Calculated properties

Within transition-state theory on optB88-vdW//r²SCAN+rVV10 (no better than guessing on published processes), the initial uptake of MoCl5 after the inhibitor pyrrole (100 Pa; a full layer wherever it stays) on bare Mo(110) versus amorphous SiO2 with 4.1 OH per nm² (precursor at 10 Pa) (remark: r2SCAN+rVV10 missed its lab check on sticking probabilities; first steps on ideal surfaces, not a film's selectivity; one patch of a glass that a learned potential made; the limits are for a further step that takes 1 s or no time; the slab has a lower form; this approach missed its lab check on selectivity; uptake on Mo(110) is rough; uptake on SiO2 is rough) is found to have a lower bound on the base-10 logarithm of the uptake rate on Mo(110) relative to SiO<sub>2</sub> at 400 °C of -4.3, a lower bound on the base-10 logarithm of the uptake rate on Mo(110) relative to SiO<sub>2</sub> at 550 °C of -6.1, an upper limit of the log10 uptake-rate ratio Mo(110)/SiO<sub>2</sub> at 400 °C of 0.4 and an upper limit of the log10 uptake-rate ratio Mo(110)/SiO<sub>2</sub> at 550 °C of -1.4.